Computed values

r2SCAN+rVV10 run on (Al, Ta) co-doped CaTiO₃ perovskite (1 Al and 1 Ta on Ti sites per 8 f.u.), lowest-energy arrangement identified, zero stress, space group P1̄ (remark: not checked against measurements) finished: avg. bond distance for Ta = 1.974 Å, minimum bond length around Ta = 1.973 Å, effective coordination number (ECoN) of Ta = 6, maximum displacement d_max of Ta from its ideal site = 0.00 Å, maximum displacement d_max of O from its ideal site = 0.53 Å
r2SCAN+rVV10 run on (In, Ta) co-doped SrTiO₃ perovskite (1 In and 1 Ta on Ti sites per 4 f.u.), lowest-energy configuration found, zero stress, space group P1 (remark: not checked against measurements) finished: avg. bond distance for Ta = 1.976 Å, minimum bond length around Ta = 1.952 Å, effective coordination number (ECoN) of Ta = 6, maximum displacement d_max of Ta from its ideal site = 0.03 Å, maximum displacement d_max of O from its ideal site = 0.50 Å
r2SCAN+rVV10 run on α-PbO₂ form of TiO₂ co-doped on the Ti sublattice with 1 Sr and 2 Ta per 8 formula units, lowest-energy configuration found, zero stress, space group C2 (remark: not checked against measurements; the α-PbO2-type cell is partly reconstructed; the α-PbO2-type cell's phonons weren't tested) finished: avg. bond distance for Ta = 2.030 Å, effective coordination number (ECoN) of Ta = 6.5, avg. bond distance for Ti = 1.943 Å, effective coordination number (ECoN) of Ti = 5.5, avg. bond distance for Sr = 2.445 Å, effective coordination number (ECoN) of Sr = 7.4
r2SCAN+rVV10 run on α-PbO₂ form of TiO₂ co-doped on the Ti sublattice with 1 Ca and 2 Ta per 8 formula units, lowest-energy configuration found, zero stress, space group C2 (remark: not checked against measurements; functionals give different forms of the α-PbO2-type cell; the α-PbO2-type cell's phonons weren't tested) finished: avg. bond distance for Ta = 1.983 Å, effective coordination number (ECoN) of Ta = 5.8, avg. bond distance for Ti = 1.932 Å, effective coordination number (ECoN) of Ti = 5.2, avg. bond distance for Ca = 2.248 Å, effective coordination number (ECoN) of Ca = 5.8
r2SCAN+rVV10 run on anatase TiO2 with 4 Mg for Ti and 8 Ta for Ti in 12 formula units, lowest arrangement found, stress-free, space group P-1 (remark: not checked against measurements) finished: avg. bond distance for Ta = 1.969 Å, minimum bond length around Ta = 1.841 Å, effective coordination number (ECoN) of Ta = 5.7, maximum displacement d_max of Ta from its ideal site = 0.14 Å, avg. bond distance for Mg = 2.063 Å, minimum bond length around Mg = 1.974 Å
r2SCAN+rVV10 run on rutile TiO2 with 1 Pb for Ti and 2 Ta for Ti in 8 formula units, lowest arrangement found, stress-free, space group Cm (remark: not checked against measurements) finished: avg. bond distance for Ta = 1.977 Å, minimum bond length around Ta = 1.871 Å, effective coordination number (ECoN) of Ta = 5.6, maximum displacement d_max of Ta from its ideal site = 0.11 Å, avg. bond distance for Ti = 1.905 Å, minimum bond length around Ti = 1.779 Å